DFT results

rhombohedral BaSnF₄ [R3̄m] by DFT (r2SCAN) -> electron mass m* in the basal (ab) plane 0.77 m₀, me* along c 0.47 m₀